Q: What does HSE06 + spin-orbit coupling give for P for Ge in the film (site 5, with 3 Ti, 2 Ge and 1 Si as neighbours) at a contact of amorphous Ti0.33(Si,Ge)0.67 on Si0.5Ge0.5, sample 4?
A: The bulk-to-site segregation energy is -1.42 eV and the electron Schottky barrier shift Δφ<sub>Bn</sub> is -0.071 eV.

Task: estimate the HSE06 + spin-orbit coupling result for As for Ge in the film (site 5, with 3 Ti and 2 Si as neighbours) at a contact of amorphous Ti0.33(Si,Ge)0.67 on Si0.5Ge0.5, sample 3.
Answer: bulk-to-site segregation energy -1.33 eV and electron Schottky barrier shift Δφ<sub>Bn</sub> 0.02 eV

Task: estimate the HSE06 + spin-orbit coupling result for a substitutional indium impurity at the a-Ti<sub>0.50</sub>(Si,Ge)0.50-on-Si<sub>0.5</sub>Ge<sub>0.5</sub> contact (sample 10, atomic plane 2, Si site 1, first shell of 3 Ge and 1 Si).
Answer: bulk-to-site segregation energy -0.86 eV and electron Schottky barrier shift Δφ<sub>Bn</sub> 0.157 eV

Task: estimate the HSE06 + spin-orbit coupling result for the sulfur impurity occupying germanium site 24, surrounded by 7 Ti, in an amorphous Ti<sub>0.50</sub>(Si,Ge)0.50 film contacting Si<sub>0.5</sub>Ge<sub>0.5</sub> (wide sample 6).
Answer: bulk-to-site segregation energy -3.21 eV and electron Schottky barrier shift Δφ<sub>Bn</sub> -0.024 eV

Q: What does r2SCAN (VASP, relaxed, k points: 4) give for B in a void of the film (site 2, with 3 Ti, 2 Ge and 4 Si as neighbours) at a contact of amorphous Ti0.50(Si,Ge)0.50 on Si0.5Ge0.5, sample 16?
A: The bulk-to-site segregation energy is -0.1 eV, the electron Schottky barrier shift Δφ<sub>Bn</sub> is -0.087 eV and the ΔV on dopant incorporation is 1.72 Å³.

Q: What does HSE06 + spin-orbit coupling give for an atom of phosphorus inserted among 1 Ti and 4 Si neighbours in a void of the amorphous Ti<sub>0.50</sub>Si<sub>0.50</sub> contact film on Si (sample no. 6, site no. 3)?
A: The bulk-to-site segregation energy is -0.02 eV and the electron Schottky barrier shift Δφ<sub>Bn</sub> is 0.081 eV.

Task: estimate the HSE06 + spin-orbit coupling result for sample 14 of the contact of amorphous Ti<sub>0.50</sub>Si<sub>0.50</sub> on silicon with Si replaced by As at plane 3, site 4 (4 Si neighbours).
Answer: bulk-to-site segregation energy -0.91 eV and electron Schottky barrier shift Δφ<sub>Bn</sub> -0.08 eV

Q: What does HSE06 + spin-orbit coupling give for B_Si at the a-Co<sub>0.50</sub>Si<sub>0.50</sub>/Si contact (sample 4, plane 1, site 3, neighbours: 3 Co, 2 Si)?
A: The bulk-to-site segregation energy is -0.04 eV and the electron Schottky barrier shift Δφ<sub>Bn</sub> is 0.290 eV.

Task: estimate the HSE06 + spin-orbit coupling result for As_Si at the a-Y<sub>0.33</sub>Si<sub>0.67</sub>/Si contact (sample 3, plane 1, site 3, neighbours: 1 Y, 4 Si).
Answer: bulk-to-site segregation energy -1.03 eV and electron Schottky barrier shift Δφ<sub>Bn</sub> -0.126 eV

Task: estimate the r2SCAN (our DFT code, unrelaxed) result for B_Si at the a-Ti<sub>0.50</sub>Si<sub>0.50</sub>/Si contact (sample 13, plane 1, site 1, neighbours: 2 Ti, 3 Si).
Answer: bulk-to-site segregation energy -0.49 eV and electron Schottky barrier shift Δφ<sub>Bn</sub> 0.105 eV

Q: What does r2SCAN (our DFT code, unrelaxed) give for Ga for Si in plane 2 (site 1, with 4 Si as neighbours) at a contact of amorphous Ti0.33Si0.67 on Si, sample 2?
A: The bulk-to-site segregation energy is -0.28 eV and the electron Schottky barrier shift Δφ<sub>Bn</sub> is 0.342 eV.

Task: estimate the r2SCAN (VASP, relaxed, k points: 4, spin orbit: False) result for Sn for Si in plane 3 (site 3, with 4 Si as neighbours) at a contact of amorphous Ni0.50Si0.50 on Si, sample 4.
Answer: bulk-to-site segregation energy -0.06 eV, electron Schottky barrier shift Δφ<sub>Bn</sub> -0.03 eV and ΔV on dopant incorporation 7.09 Å³